First-principles data

orthorhombic Mo4Co2NiPt (No. 25) was studied in r2SCAN+rVV10, where its density of states N(E) averaged over approximately EF ± 0.4 eV equals 0.765 states/eV per atom.
Within EV93, monoclinic Fe3Ir2Pt4Ni3 (No. 10) (on the lattice of Fe3Co2Pt4Ni3) is found to have a density of states N(E) averaged over approximately EF ± 0.4 eV of 0.862 states/eV per atom, a near-EF spin polarization of -14.70 % and a max. atomic spin moment ms of 3.062 μ_B.
Within DFT-r2SCAN, tetragonal Cr5Ir (No. 123) (+3% biaxial strain in the (001) plane, other dimensions held) (remark: doubtful) is found to have a magnetic moment of 0.47 μB/atom.
orthorhombic Ni3Fe (No. 59) (-2% biaxial strain in the (001) plane) was studied in DFT-r2SCAN, where its magnetic moment equals 1.25 μB/atom. Experimentally, unstrained Fe0.25Ni0.75 (Pm-3m) has a saturation moment per atom of 1.22 μB (single crystal, 300 K, atomically ordered, volume magnetization).
Within r2SCAN+SOC, monoclinic Sr2HgPBi (No. 11) (remark: doubtful: the gap is so narrow that the bands may be crossed or inverted) is found to have a computed lowest direct bandgap of 0.032 eV.
Zr6GaP2 (P-62m) was studied in LDA+SOC, where its average volume per atom equals 18.3 A^3/atom.
Within DFT-r2SCAN, Ca3Ga3Si2SbO14 (P321) (-1.5% biaxial strain in the (0001) plane) is found to have an average volume per atom of 12.2 A^3/atom.
Within BEEF-vdW, rhombohedral Ag9Al5In (No. 146) (remark: doubtful) is found to have a density of states N(E) averaged over approximately EF ± 0.4 eV of 0.266 states/eV per atom.